Computed values

Zr4B2TeSe in P-6m2 (on the lattice of Zr4C2TeSe) was studied in DFT-PBEsol, where its density of states within about 0.2 eV of the Fermi energy equals 0.515 states/eV per atom.
Within DFT-HSE06, tetragonal SrLa<sub>2</sub>InN in P4/mmm is found to have a density of states within about 0.2 eV of the Fermi energy of 0.331 states/eV per atom, a Voigt–Reuss–Hill shear modulus of 43.44 GPa, a modulus of elasticity (Hill average) of 105.3 GPa, a C11 of 118.2 GPa, a C12 of 46.57 GPa and a C13 of 29.74 GPa.
trigonal MgYIr<sub>2</sub>In<sub>2</sub> in P-3m1 was studied in DFT-HSE06, where its density of states within about 0.2 eV of the Fermi energy equals 0.316 states/eV per atom, its Voigt–Reuss–Hill shear modulus equals 27.90 GPa, its modulus of elasticity (Hill average) equals 76.82 GPa, its C11 equals 191.0 GPa, its C12 equals 154.6 GPa and its C13 equals 64.97 GPa.
cubic ZrNi<sub>4</sub>Ag in F-43m (-1.2% equibiaxial strain in (001)) was studied in DFT-r2SCAN, where its density of states within about 0.2 eV of the Fermi energy equals 0.604 states/eV per atom, its direction-averaged Drude plasma frequency equals 3.690 eV, its bare in-plane plasma frequency ω<sub>p</sub>,ab equals 3.723 eV, its Drude ħω_p (c-axis component) equals 3.623 eV, its orientationally averaged ρλ figure of merit equals 12.39 10⁻¹⁶ Ω m² and its ρ<sub>0λ</sub> within the basal plane equals 12.22 10⁻¹⁶ Ω m².
MoRu3RhAl3 in Amm2 was studied in DFT-PBEsol, where its density of states within about 0.2 eV of the Fermi energy equals 0.269 states/eV per atom, its Voigt–Reuss–Hill shear modulus equals 120.3 GPa, its modulus of elasticity (Hill average) equals 309.7 GPa, its Voigt-Reuss-Hill Poisson ratio ν<sub>VRH</sub> equals 0.287, its polycrystalline longitudinal elastic wave velocity v<sub>l</sub> equals 6.705 km/s and its transverse sound velocity v<sub>t</sub> of the polycrystalline aggregate equals 3.667 km/s.
Within MVS, orthorhombic TaMo<sub>3</sub> in Immm (under +1.5% shear between [010] and [001]) is found to have a density of states within about 0.2 eV of the Fermi energy of 0.433 states/eV per atom and a Fermi velocity averaged over the Fermi surface of 7.446 10⁵ m/s.
cubic ScAgCuIn in F-43m (-1% equibiaxial strain in (001)) was studied in HISS, where its density of states within about 0.2 eV of the Fermi energy equals 0.280 states/eV per atom, its Fermi velocity averaged over the Fermi surface equals 7.600 10⁵ m/s, its E<sub>strained</sub> − E<sub>unstrained</sub> equals 0.813 meV atom⁻¹ and its average in-plane stress (tensile positive) equals -0.748 GPa.
Pd2AuAgSn in P3m1 was studied in DFT (LDA), where its density of states within about 0.2 eV of the Fermi energy equals 0.451 states/eV per atom.
tetragonal NbAl<sub>2</sub>Mn<sub>3</sub> in P4/mmm (same cell size and shape as HfAl<sub>2</sub>Mn<sub>3</sub>) was studied in r²SCAN+rVV10, where its density of states within about 0.2 eV of the Fermi energy equals 0.566 states/eV per atom, its spin polarization around the Fermi energy equals -7.12 % and its largest local magnetic moment (spin contribution) equals 3.621 Bohr magnetons.
tetragonal Ag<sub>2</sub>Cu<sub>5</sub> in I4/mmm was studied in DFT-HSE06, where its density of states within about 0.2 eV of the Fermi energy equals 0.233 states/eV per atom.
Within r²SCAN+rVV10, hexagonal NbMoTe<sub>4</sub> in P-6m2 is found to have a density of states within about 0.2 eV of the Fermi energy of 0.525 states/eV per atom.
Within DFT-HSE06, tetragonal CrGe<sub>2</sub> in I4/mmm (same cell size and shape as CrSi<sub>2</sub>) is found to have a density of states within about 0.2 eV of the Fermi energy of 0.028 states/eV per atom.